Calculated properties

## bare Ru(0001) versus methylated amorphous SiO$_{2}$ (a model of SiOCH), with 2.8 Si-CH$_{3}$ and 1.4 OH per nm², initial uptake of tricarbonyl(trimethylenemethane)ruthenium after the inhibitor acetylacetone (enol) (100 Pa; a full layer wherever it stays), precursor pressure at the surface 10 Pa
transition-state theory on rev-vdW-DF2//r2SCAN+rVV10 (no better than guessing on published processes) results
remark: this method missed its lab check on sticking probabilities; first steps on ideal surfaces, not a film's selectivity; one patch of a glass that a learned potential made; the limits are for a further step that takes 1 s or no time; the slab may have a lower form; this approach missed its lab check on selectivity; uptake on Ru(0001) is rough; uptake on SiOCH may be too low
lower limit of log10 of the uptake-rate ratio Ru(0001)/SiOCH at 250 °C: -0.3
lower limit of log10 of the uptake-rate ratio Ru(0001)/SiOCH at 350 °C: -0.3
upper bound for the uptake rate on Ru(0001) relative to that on SiOCH, as log10, at 250 °C: 2.1
upper bound for the uptake rate on Ru(0001) relative to that on SiOCH, as log10, at 350 °C: 3.8